Simulation summary

Compound  Theory  Change of the mean refractive index with pressure [10⁻³ per GPa]  Largest acousto-optic figure of merit for longitudinal sound [10⁻¹⁵ s³/kg]  Largest Brillouin figure n⁷p²/ρv [10⁻⁹ m² s/kg]
tetragonal Na2ZnSnS4  r2SCAN+rVV10  25.36  27.41  500.1